compound & space group & theory & magnetic moment [μB/atom] \\
\hline
MoAlB MAB phase & Cmcm & DFT-PBE & 0.0 \\
nickel ruthenium rhenium oxide (Ni3Ru2Re2O12) & C2/m & DFT-PBE & 0.0 \\
antimony oxysulfide (Sb2OS2) & Pccn & r²SCAN+D4 & 0.0 \\
LaMn4B4 & P42/n & DFT-PBE & 0.5 \\
gamma′-PdFe3N & - & DFT-r2SCAN & 1.8 \\
dicalcium plumbide (Ca2Pb) & Fm-3m & DFT-r2SCAN & 0.0 \\
magnesium nickel oxide (Mg5Ni2O8) & Immm & DFT-r2SCAN & 0.0 \\
calcium iron molybdenum oxide (CaFeMo2O8) & I-4 & DFT-r2SCAN & 0.0 \\
NaMn4SbSe3 & Imm2 & DFT-r2SCAN & 0.0 \\
calcium iron boride (CaFe2B2) & I4/mmm & DFT-PBE & 0.3 \\
Tl4MoO5 & P63 & DFT-r2SCAN & 0.0 \\
potassium chromium arsenide (K2CrAs2) & Cmcm & DFT-r2SCAN & 0.0 \\
radium niobium tungsten oxide (Ra2NbWO6) & Fm-3m & r²SCAN+U & 0.0 \\
CrLi2HO2 & Imm2 & DFT-r2SCAN & 0.0 \\
KNiAs & Pnma & DFT-r2SCAN & 0.1 \\
Cs4PbSn3 intermetallic & Cc & DFT-r2SCAN & 0.0 \\
La4CaSi3O13 & P63 & DFT-r2SCAN & 0.0 \\
yttrium sesquitelluride (Y2Te3) & R-3m & DFT-PBE & 0.0 \\
1T-tantalum diselenide & - & DFT-PBE & 0.0 \\
HfAl2 intermetallic & Fd-3m & DFT-r2SCAN & 0.0 \\
Zr6Co2Cu intermetallic & I4/mcm & DFT-PBE & 0.0 \\
tungsten trifluoride (WF3) & R-3c & r²SCAN+U+rVV10 & 0.0 \\
rubidium tantalum nitride (RbTaN2) & I-42d & DFT-r2SCAN & 0.0 \\
potassium hypophosphite (KH2PO2) & C2/c & DFT-PBE & 0.0 \\
RuCs2H6Te & Cm & DFT-r2SCAN & 0.0 \\
Al2BeSiAs4 & I-42m & r²SCAN+rVV10 & 0.0 \\
radium magnesium chloride (Ra2MgCl6) & Fm-3m & r²SCAN+rVV10 & 0.0 \\
uranium tin nitride (U3SnN) & Pm-3m & DFT-r2SCAN & 2.0 \\
lithium manganese phosphide (LiMn2P) & F-43m & DFT-r2SCAN & 0.5 \\
lanthanum iron germanide (La5FeGe3) & P63/mcm & DFT-r2SCAN & 0.1 \\
YFe7Al5 intermetallic & Imm2 & DFT-PBE & 1.0 \\
Mn4Co4NiSn intermetallic & R-3m & DFT-PBE & 1.8 \\